Computed values

zinc monoxide [P6_3mc, No. 186], B4 structure, uniaxial strain ε_zz with z ⊥ (0001), ε_xx = ε_yy = 0 / r²SCAN / frequency of the softest non-translational phonon mode in a small supercell under 12% tensile strain (negative values denote imaginary modes): 2.21 THz